- NaAgPbSnCl$_6$ (R3): WC (remark: doubtful: it includes the strain energy of another functional's geometry) mixing enthalpy with respect to R3 Na$_2$PbSnCl$_6$ and R3 Ag$_2$PbSnCl$_6$ 4.375 meV atom⁻¹